| Compound | Symmetry | System | Method | Volume [Å³ per atom] |
|---|---|---|---|---|
| In2Al2SbAsP2 | Pmm2 | superlattice with 3/3 periodicity | LDA | 25 |